Computed values

Cl2/Si(111):CH3, with each top-layer Si bonded to a single CH3, non-dissociative adsorption, θ = 0.87 nm⁻² / r2SCAN+rVV10 (remark: the gap nearly closes, so it's sensitive to the cell and method) / shortest nonbonded Cl···H distance between adsorbate Cl and surface H: 3.03 Å / largest Cl-Cl bond length change upon adsorption: 0.024 Å